Formula	System	Functional	Remark	Result
sublimation Al(tmeda)H3(s) → Al(tmeda)H3(g)	P21/c chain phase, primitive cell of 4 formula units	r²SCAN-D4//rev-vdW-DF2	the same calculation in rev-vdW-DF2 missed its lab check on differences between like compounds	static sublimation energy (no vibrations) 114.6 kJ/mol; sublimation enthalpy at 298 K 107.3 kJ/mol; D4 dispersion part of the static sublimation energy 41.3 kJ/mol
solid Al(PEt3)Cl3	hypothetical P21/c molecular crystal with 4 formula units in the primitive cell, packing taken from the Ga analog	r²SCAN+rVV10//rev-vdW-DF2	the same calculation in rev-vdW-DF2 missed its lab check on differences between like compounds	static sublimation energy (no vibrations) 112.5 kJ/mol; sublimation enthalpy at 298 K (estimated as the static energy minus 2RT) 107.6 kJ/mol
solid scandium acetylacetonate (Sc(acac)3)	molecular crystal, space group Pbca, 8 formula units per primitive cell, hypothetical packing copied from the V analogue	r²SCAN-D4//rev-vdW-DF2	the same calculation in rev-vdW-DF2 missed its lab check on differences between like compounds	static sublimation energy (no vibrations) 134.0 kJ/mol; sublimation enthalpy at 298 K 128.6 kJ/mol; D4 dispersion part of the static sublimation energy 80.4 kJ/mol
solid Rh(C15H23Si2)(cod) (C15H23Si2 has SMILES C[Si](C)(C)c1cc([Si](C)(C)C)[c-]2ccccc12)	hypothetical P21/c molecular crystal with 4 formula units in the primitive cell, packing taken from the Co analog	r²SCAN+rVV10//rev-vdW-DF2	the same calculation in rev-vdW-DF2 missed its lab check on differences between like compounds	static sublimation energy (no vibrations) 131.2 kJ/mol; sublimation enthalpy at 298 K (estimated as the static energy minus 2RT) 126.2 kJ/mol
solid C22H49N3Si3 (SMILES C[Si](C)(C)N(C(=NC1CCCCC1)N([Si](C)(C)C)[Si](C)(C)C)C1CCCCC1)	molecular solid crystallizing in P-1, primitive cell containing 2 formula units	rev-vdW-DF2	this method missed its lab check on differences between like compounds; this functional's sublimation energies depend on the pseudopotentials	static sublimation energy (no vibrations) 142.7 kJ/mol; sublimation enthalpy at 298 K 140.1 kJ/mol; energy to separate the crystal into unrelaxed molecules 149.2 kJ/mol; energy change of a free molecule on relaxing from its shape in the crystal -6.6 kJ/mol
the sublimation 1/2 Cu2(C12H30N5Si2)2(s) → CuC12H30N5Si2(g) (C12H30N5Si2 has SMILES CN(C)C(=N[Si](C)(C)C)N=C([N-][Si](C)(C)C)N(C)C)	molecular crystal, space group C2/c, 2 formula units per primitive cell	r²SCAN-D4//rev-vdW-DF2	the same calculation in rev-vdW-DF2 missed its lab check on differences between like compounds	static sublimation energy (no vibrations) 222.2 kJ/mol; sublimation enthalpy at 298 K (estimated as the static energy minus 2RT) 217.3 kJ/mol
solid Ga(C8H19N2)Cl2 (C8H19N2 has SMILES CN(C)CC[N-]C(C)(C)C)	molecular crystal, space group P21, 2 formula units per primitive cell, hypothetical packing copied from the Al analogue	PBE0-D4//rev-vdW-DF2	the same calculation in rev-vdW-DF2 missed its lab check on differences between like compounds	static sublimation energy (no vibrations) 110.1 kJ/mol; sublimation enthalpy at 298 K (estimated as the static energy minus 2RT) 105.2 kJ/mol; D4 dispersion part of the static sublimation energy 92.6 kJ/mol
solid CH3GeNO (SMILES O=C=[N][GeH3])	molecular crystal, space group Pnma, 4 formula units per primitive cell	r²SCAN-D4//rev-vdW-DF2	the same calculation in rev-vdW-DF2 missed its lab check on differences between like compounds	static sublimation energy (no vibrations) 54.7 kJ/mol; sublimation enthalpy at 298 K 48.4 kJ/mol; D4 dispersion part of the static sublimation energy 21.2 kJ/mol
sublimation Ga2(C7H10NO)2(Me)4(s) → Ga2(C7H10NO)2(Me)4(g) (C7H10NO has SMILES [O-]N=C1CC2CCC1C2)	molecular solid crystallizing in C2/c, primitive cell containing 2 formula units	r²SCAN-D4//rev-vdW-DF2	the same calculation in rev-vdW-DF2 missed its lab check on differences between like compounds	static sublimation energy (no vibrations) 140.0 kJ/mol; sublimation enthalpy at 298 K (estimated as the static energy minus 2RT) 135.0 kJ/mol; D4 dispersion part of the static sublimation energy 91.6 kJ/mol
solid C2H8ClNOSi (SMILES C[N+]1(C)O[SiH2-]1Cl)	molecular crystal, space group P-1, 2 formula units per primitive cell	r²SCAN+rVV10//rev-vdW-DF2	the same calculation in rev-vdW-DF2 missed its lab check on differences between like compounds; the molecule's bonding changes as it leaves the crystal	static sublimation energy (no vibrations) 70.5 kJ/mol; sublimation enthalpy at 298 K 64.9 kJ/mol
solid C6H18SSi2 (SMILES C[Si](C)(C)S[Si](C)(C)C)	molecular solid crystallizing in C2/c, primitive cell containing 2 formula units	PBE0-D4//rev-vdW-DF2	the same calculation in rev-vdW-DF2 missed its lab check on differences between like compounds	static sublimation energy (no vibrations) 72.4 kJ/mol; sublimation enthalpy at 298 K 67.8 kJ/mol; D4 dispersion part of the static sublimation energy 79.6 kJ/mol
solid phase of Cr(C6H6)2	molecular crystal, space group Pa-3, 4 formula units per primitive cell	rev-vdW-DF2	this method missed its lab check on differences between like compounds; this functional's sublimation energies depend on the pseudopotentials	static sublimation energy (no vibrations) 94.2 kJ/mol; sublimation enthalpy at 298 K 89.3 kJ/mol; energy to separate the crystal into unrelaxed molecules 94.9 kJ/mol; energy change of a free molecule on relaxing from its shape in the crystal -0.8 kJ/mol
solid Ru(C11H19Si)2 (C11H19Si has SMILES CC(C)(C)[Si](C)(C)[c-]1cccc1)	molecular crystal, space group Pbcn, 4 formula units per primitive cell, hypothetical packing copied from the Fe analogue	rev-vdW-DF2	this method missed its lab check on differences between like compounds; this functional's sublimation energies depend on the pseudopotentials	static sublimation energy (no vibrations) 136.9 kJ/mol; sublimation enthalpy at 298 K (estimated as the static energy minus 2RT) 131.9 kJ/mol; energy to separate the crystal into unrelaxed molecules 139.4 kJ/mol; energy change of a free molecule on relaxing from its shape in the crystal -2.5 kJ/mol
solid Ru(C7H4BrO2)(acac)2 (C7H4BrO2 has SMILES O=c1ccc(Br)ccc1[O-])	molecular lattice, space group P21, primitive-cell Z = 2	r²SCAN-D4//rev-vdW-DF2	the same calculation in rev-vdW-DF2 missed its lab check on differences between like compounds	static sublimation energy (no vibrations) 156.5 kJ/mol; sublimation enthalpy at 298 K (estimated as the static energy minus 2RT) 151.6 kJ/mol; D4 dispersion part of the static sublimation energy 93.1 kJ/mol
solid Ru(C12H17O)(C5Me5) (C12H17O has SMILES C=C(C)C=C1C=C([O-])CC(C)(C)C1)	molecular solid crystallizing in P21/c, primitive cell containing 4 formula units	PBE0-D4//rev-vdW-DF2	the same calculation in rev-vdW-DF2 missed its lab check on differences between like compounds	static sublimation energy (no vibrations) 113.8 kJ/mol; sublimation enthalpy at 298 K (estimated as the static energy minus 2RT) 108.9 kJ/mol; D4 dispersion part of the static sublimation energy 117.3 kJ/mol
sublimation 1/2 Rh2(C3H3N2)2(CO)4(s) → RhC5H3N2O2(g) (C3H3N2 has SMILES c1cn[n-]c1)	molecular crystal, space group Pnma, Z = 4	PBE0-D4//rev-vdW-DF2	the same calculation in rev-vdW-DF2 missed its lab check on differences between like compounds	static sublimation energy (no vibrations) 179.0 kJ/mol; sublimation enthalpy at 298 K (estimated as the static energy minus 2RT) 174.1 kJ/mol
sublimation reaction 1/2 Nb2I10(s) = NbI5(g)	crystal of discrete molecules packed in P-1, 1 f.u. in the primitive cell	r²SCAN+rVV10//rev-vdW-DF2	the same calculation in rev-vdW-DF2 missed its lab check on differences between like compounds	static sublimation energy (no vibrations) 129.2 kJ/mol; sublimation enthalpy at 298 K 124.4 kJ/mol
solid Zr(C15H39N4Si3)(NHtBu) (C15H39N4Si3 has SMILES C[Si](C)(C)[N-]CCN(CC[N-][Si](C)(C)C)CC[N-][Si](C)(C)C)	molecular crystal, space group Cc, 2 formula units per primitive cell, an ordered model of a disordered crystal	rev-vdW-DF2	this method missed its lab check on differences between like compounds; this functional's sublimation energies depend on the pseudopotentials	static sublimation energy (no vibrations) 140.6 kJ/mol; sublimation enthalpy at 298 K (estimated as the static energy minus 2RT) 135.6 kJ/mol; energy to separate the crystal into unrelaxed molecules 148.1 kJ/mol; energy change of a free molecule on relaxing from its shape in the crystal -7.5 kJ/mol
the sublimation Ga2(OtBu)6(s) → Ga2(OtBu)6(g)	molecular crystal, space group P-1, 1 formula unit per primitive cell, hypothetical packing copied from the In analogue, an ordered model of a disordered crystal	rev-vdW-DF2	this method missed its lab check on differences between like compounds; this functional's sublimation energies depend on the pseudopotentials	static sublimation energy (no vibrations) 144.5 kJ/mol; sublimation enthalpy at 298 K 141.1 kJ/mol; energy to separate the crystal into unrelaxed molecules 149.6 kJ/mol; energy change of a free molecule on relaxing from its shape in the crystal -5.2 kJ/mol
solid Zn(tmeda)(C8H4F3O2S)2 (C8H4F3O2S has SMILES O=C(C=C([O-])C(F)(F)F)c1cccs1)	molecular solid crystallizing in P21/c, primitive cell containing 4 formula units	rev-vdW-DF2	this method missed its lab check on differences between like compounds; this functional's sublimation energies depend on the pseudopotentials	static sublimation energy (no vibrations) 156.8 kJ/mol; sublimation enthalpy at 298 K 151.5 kJ/mol; energy to separate the crystal into unrelaxed molecules 173.3 kJ/mol; energy change of a free molecule on relaxing from its shape in the crystal -16.5 kJ/mol
solid Sn(C7H15N2O)2 (C7H15N2O has SMILES CN(C)C([O-])=NC(C)(C)C)	molecular solid crystallizing in P-1, primitive cell containing 2 formula units	r²SCAN-D4//rev-vdW-DF2	the same calculation in rev-vdW-DF2 missed its lab check on differences between like compounds	static sublimation energy (no vibrations) 112.4 kJ/mol; sublimation enthalpy at 298 K 107.4 kJ/mol; D4 dispersion part of the static sublimation energy 74.0 kJ/mol
solid C16H41N3Si3 (SMILES CC(C)N=C(N(C(C)C)[Si](C)(C)C)N([Si](C)(C)C)[Si](C)(C)C)	molecular solid crystallizing in P-1, primitive cell containing 2 formula units	r²SCAN+rVV10//rev-vdW-DF2	the same calculation in rev-vdW-DF2 missed its lab check on differences between like compounds	static sublimation energy (no vibrations) 114.6 kJ/mol; sublimation enthalpy at 298 K (estimated as the static energy minus 2RT) 109.6 kJ/mol
solid In(Me)3	molecular crystal, space group P42/n, 8 formula units per primitive cell	r²SCAN+rVV10//rev-vdW-DF2	the same calculation in rev-vdW-DF2 missed its lab check on differences between like compounds; the crystal has an imaginary mode	static sublimation energy (no vibrations) 80.1 kJ/mol; sublimation enthalpy at 298 K 72.1 kJ/mol
solid phase of SiBr4	molecular crystal, space group Pa-3, 8 formula units per primitive cell	r²SCAN+rVV10//rev-vdW-DF2	the same calculation in rev-vdW-DF2 missed its lab check on differences between like compounds	static sublimation energy (no vibrations) 59.4 kJ/mol; sublimation enthalpy at 298 K 54.5 kJ/mol
solid phase of Zr(NO3)4	hypothetical P21/c molecular crystal with 4 formula units in the primitive cell, packing taken from the Ti analog	PBE0-D4//rev-vdW-DF2	the same calculation in rev-vdW-DF2 missed its lab check on differences between like compounds	static sublimation energy (no vibrations) 74.2 kJ/mol; sublimation enthalpy at 298 K 68.8 kJ/mol; D4 dispersion part of the static sublimation energy 77.1 kJ/mol
sublimation reaction 1/4 Ir4F20(s) = IrF5(g)	hypothetical P21/c molecular crystal with 2 formula units in the primitive cell, packing taken from the Rh analog	rev-vdW-DF2	this method missed its lab check on differences between like compounds; this functional's sublimation energies depend on the pseudopotentials	static sublimation energy (no vibrations) 165.3 kJ/mol; sublimation enthalpy at 298 K 159.9 kJ/mol
solid Cu(C7H10)(C5F7O2) (C7H10 has SMILES C=C(C)C#CCC, C5F7O2 has SMILES O=C(C(F)=C([O-])C(F)(F)F)C(F)(F)F)	molecular solid crystallizing in P21/c, primitive cell containing 4 formula units	PBE0-D4//rev-vdW-DF2	the same calculation in rev-vdW-DF2 missed its lab check on differences between like compounds	static sublimation energy (no vibrations) 102.7 kJ/mol; sublimation enthalpy at 298 K 97.7 kJ/mol; D4 dispersion part of the static sublimation energy 109.5 kJ/mol
sublimation 1/2 Ga2(C2H4S2)2(Me)2(s) → GaC3H7S2(g) (C2H4S2 has SMILES [S-]CC[S-])	crystal of discrete molecules packed in P-1, 1 f.u. in the primitive cell	rev-vdW-DF2	this method missed its lab check on differences between like compounds; a free molecule has an imaginary mode; this functional's sublimation energies depend on the pseudopotentials	static sublimation energy (no vibrations) 128.0 kJ/mol; sublimation enthalpy at 298 K 122.4 kJ/mol
solid-state Zn(C10H22N2)Cl2 whose C10H22N2 unit is written CN(C)C1CCCCC1N(C)C in SMILES	molecular solid, space group P21/c, 4 f.u. per primitive cell, ordered approximation to the disordered crystal	r²SCAN-D4//rev-vdW-DF2	the same calculation in rev-vdW-DF2 missed its lab check on differences between like compounds	static sublimation energy (no vibrations) 129.9 kJ/mol; sublimation enthalpy at 298 K (estimated as the static energy minus 2RT) 125.0 kJ/mol; D4 dispersion part of the static sublimation energy 57.0 kJ/mol
solid Sn(C17H31N2)Cl (C17H31N2 has SMILES CCCCC(=NC1CCCCC1)[N-]C1CCCCC1)	molecular crystal, space group Cmc21, 2 formula units per primitive cell	PBE0-D4//rev-vdW-DF2	the same calculation in rev-vdW-DF2 missed its lab check on differences between like compounds	static sublimation energy (no vibrations) 125.3 kJ/mol; sublimation enthalpy at 298 K (estimated as the static energy minus 2RT) 120.4 kJ/mol; D4 dispersion part of the static sublimation energy 138.0 kJ/mol
sublimation Ta2(OiPr)8(OMe)2(s) → Ta2(OiPr)8(OMe)2(g)	crystal of discrete molecules packed in P-1, 1 f.u. in the primitive cell	PBE0-D4//rev-vdW-DF2	the same calculation in rev-vdW-DF2 missed its lab check on differences between like compounds	static sublimation energy (no vibrations) 120.5 kJ/mol; sublimation enthalpy at 298 K 118.1 kJ/mol; D4 dispersion part of the static sublimation energy 146.1 kJ/mol
solid In(C7H11N2)(Me)2 (C7H11N2 has SMILES CN(C)Cc1ccc[n-]1)	hypothetical P21/c molecular crystal with 4 formula units in the primitive cell, packing taken from the Al analog	rev-vdW-DF2	this method missed its lab check on differences between like compounds; the real compound may be bridged, and far less volatile; this functional's sublimation energies depend on the pseudopotentials	static sublimation energy (no vibrations) 99.5 kJ/mol; sublimation enthalpy at 298 K (estimated as the static energy minus 2RT) 94.6 kJ/mol; energy to separate the crystal into unrelaxed molecules 102.9 kJ/mol; energy change of a free molecule on relaxing from its shape in the crystal -3.3 kJ/mol